DFT results

monoclinic BiGaHfO₅ (space group C2/c, no. 15) was studied in r2SCAN, where its density of states effective mass for electrons equals 1.9 m_0, its conduction band effective density of states N_c at 300 K equals 6.7e+19 cm⁻³, its ΔE to next CB equals 1.20 eV, its hole mass equals 1.0 m_0, its valence band DOS mass equals 1.2 m_0 and its effective density of states in the valence band at 300 K equals 3.2e+19 cm⁻³.

tetragonal MgIr₃In₂ (space group P4/mmm, no. 123) was studied in r2SCAN, where its small-sphere absorption in water over the 400–700 nm range equals 18 μm²/μm³ and its small-sphere absorption in water over the 700–1350 nm range equals 6.6 μm²/μm³.

Within r2SCAN, orthorhombic Sr₂IrPdGa₄ (space group Amm2, no. 38) is found to have a small-sphere absorption in water over the 400–700 nm range of 27 μm²/μm³ and a small-sphere absorption in water over the 700–1350 nm range of 5.5 μm²/μm³.

Within r2SCAN, monoclinic Fe₂Ni₈Al (space group C2/m, no. 12) is found to have a stiffness matrix element C46 of 2.7 GPa.

cubic Mg₃CdS₄ (space group P4̄3m, no. 215) was studied in r2SCAN, where its density of states effective mass for electrons equals 0.26 m_0, its conduction band effective density of states N_c at 300 K equals 3.3e+18 cm⁻³, its ΔE to next CB equals 0.89 eV, its hole mass equals 1.4 m_0, its valence band DOS mass equals 5.1 m_0 and its effective density of states in the valence band at 300 K equals 2.9e+20 cm⁻³.

orthorhombic Ce(IO₃)₂F₂ (space group Pna2₁, no. 33) was studied in r2SCAN, where its stiffness matrix element C44 equals 22.2 GPa, its stiffness matrix element C55 equals 8.9 GPa and its stiffness matrix element C66 equals 10.0 GPa.

rhombohedral Ba₃NdInS₆ (space group R3̄c, no. 167) was studied in r2SCAN+rVV10, where its atomic volume equals 27.1 Å³/atom.

orthorhombic Sr₃Au₈Sn₃ (space group Pnnm, no. 58) was studied in r2SCAN, where its ħω_p equals 3.04 eV, its rms Fermi velocity ⟨v_F²⟩^(1/2) equals 5.35 ×10⁵ m/s, its product of resistivity and mean free path equals 29.8 ×10⁻¹⁶ Ω m², its smallest intraband plasma frequency equals 2.05 eV, its ω_p,max equals 4.06 eV and its product of resistivity and electron mean free path along the most favourable axis equals 17.3 ×10⁻¹⁶ Ω m².

triclinic Ag₂RuCl₆ (space group P1̄, no. 2) was studied in r2SCAN+rVV10, where its calculated minimum direct energy gap equals 0.43 eV.

Within r2SCAN, monoclinic PdSe₂ (space group C2/m, no. 12) is found to have a number of 4d electrons per palladium atom in filled states of 8.9, a normalized first moment of the occupied Pd 4d projected density of states about E_F of -3.53 eV, a number of 4p electrons per selenium atom in filled states of 4.2 and a normalized first moment of the occupied Se 4p projected density of states about E_F of -4.06 eV.

orthorhombic TmFe₄Si₂ (space group Pnnm, no. 58) was studied in r2SCAN, where its ΔH_f equals -0.41 eV per atom.

Within r2SCAN+rVV10, monoclinic C₈H₁₀Ag₂N₆O₄S (space group C2/c, no. 15) is found to have a shear modulus G of 10.2 GPa, a tensile modulus of 27.3 GPa, a Poisson's ratio (μ) of 0.34, a calculated density of 2.81 g cm⁻³, a bulk modulus B of 27.6 GPa and an elastic anisotropy (universal index) of 1.6.

Within r2SCAN, orthorhombic Gd₂ReC₂ (space group Pnma, no. 62) is found to have a mean Gd Bader volume of 17.1 Å³, a mean Re Bader volume of 22.1 Å³ and a mean C Bader volume of 14.5 Å³.

orthorhombic Pd₃Cu₂Au₇ (space group Fmmm, no. 69) was studied in r2SCAN, where its minimum Pd–Au interatomic distance equals 2.77 Å, its minimum Cu–Au interatomic distance equals 2.78 Å and its minimum Au–Au interatomic distance equals 2.83 Å.

Hf2RuAu3 (space group P4mm) was studied in r2SCAN, where its worst-axis resistivity scaling figure of merit ρ_0 × λ equals 33.9 ×10⁻¹⁶ Ω m².

Within r2SCAN+rVV10, triclinic C₇H₈BrNO (space group P1̄, no. 2) is found to have an energy separation ΔE to the next valence band of 0.01 eV.